When the band of the symmetric Mo-O stretch of O bonded to In and Mo (one mode per cell) at the reacting site after the step MoO2Cl2 → MoO2Cl* + Cl* on bare C-type (bixbyite) In2O3(111) (1.8 nm² per periodic cell) is calculated with r2SCAN+rVV10 (remark: other bonds also changed, which the equation doesn't show; the product may have lower forms), the bond length averaged over the stretching bonds is 1.738 angstrom. We ran r2SCAN ΔSCF on an O atom (neighbours Ga at 1.91 Å (which has 5 O), Zn at 1.97 Å (4 O), Ga at 1.98 Å (4 O), In at 2.23 Å (6 O); 2.34 Å from the defect) at an O vacancy (charge 0; the missing O was bonded to 1 In, 2 Ga and 1 Zn; nearest metals In at 1.6 Å, Ga at 1.6 Å, Ga at 2.7 Å, Zn at 3.1 Å and Ga at 3.2 Å) in amorphous In-Ga-Zn oxide (In:Ga:Zn = 3:2:1) (remark: not checked against measurements; a learned potential made the glass; the structure isn't a minimum in HSE06) and found that its O 1s binding energy relative to the average for oxygen in the defect-free film is 0.31 eV. When the etch step (*O)SiF3 + NF3(g) → *ONF2 + SiF4(g) (NF3 breaking the last Si-O back bond; once the site has reacted with 1 HF) on non-crystalline SiO2 bearing 4.1 fluorine atoms per nm² (surface Si with pre-reaction bonds to F of 1.56, 1.57 and 1.57 Å and to O of 1.61 Å, of which the 1.61 Å one breaks, lateral cell area 1.45 nm²) is calculated with RPBE//r2SCAN+rVV10 (remark: r2SCAN+rVV10 missed its lab check on barriers; a lower path may exist; one patch of a glass that a learned potential made; one site of one small amorphous model; the surface is metastable, as it has a lower form), the ΔE‡ relative to the adsorbed reactants is 2.29 eV, the transition-state energy relative to the separated reactants is 2.41 eV, the reverse barrier height measured from the adsorbed product state is 2.36 eV and the overall E_a (max. rise from any state to a later one, incl. desorption) is 2.41 eV. When the reaction Al* + 3 F* + THF(g) → AlF3(THF)(g) at the added Al atom (originally bonded to 5 F) on α-AlF3(01-12) with one added AlF3 unit (1.92 nm² cell) is calculated with ωB97M-V//r2SCAN+rVV10 (remark: not checked against measurements), the overall ΔE per removed atom is 1.57 eV.